DFT results

With DFT-r2SCAN, we obtain for Ti₃NbFe [C2/m] (at 6 GPa) a volume of 14.9 A^3/atom.

With MACE-MPA-0 (machine-learned potential), we obtain for FeRh₂Pt₃ [P3m1] an E_f of -0.06 eV per atom.

Calculations on Zr₄GaPbC₂ [P6̄m2] with SevenNet-l3i5 (machine-learned potential) (remark: without LO-TO splitting) yield a highest phonon wavenumber at q = 0 (without LO–TO splitting) of 490 1/cm.

With MACE-MPA-0 (machine-learned potential), we obtain for SrLa₂SnO₆ [R3] (-1% biaxial strain in the (0001) plane) a volume of 16.1 A^3/atom.

Calculations on Fe₆GaSn [P6̄m2] with N12 yield a DOS near EF (about ±0.2 eV) of 0.556 states/eV per atom, a near-EF spin polarization of -32.62 % and a largest local magnetic moment (spin contribution) of 2.119 μB.

With HSE06+BSE, we obtain for Ge4SF6 [R3] an index of refraction at 589 nm (excitons included) of 2.411.

With DFT-PBEsol, we obtain for SrMg₂Ir₄Si₄ [I4̄2m] (at 5 GPa) a DOS near EF (about ±0.4 eV) of 0.376 states/eV per atom.

With DFT-PBEsol, we obtain for W4BC [P2/c] (+1.5% biaxial strain in the (100) plane, other dimensions held) a DOS near EF (about ±0.4 eV) of 0.450 states/eV per atom, a strain energy of 12.29 meV/atom and a mean in-plane stress (negative in compression) of 10.26 GPa.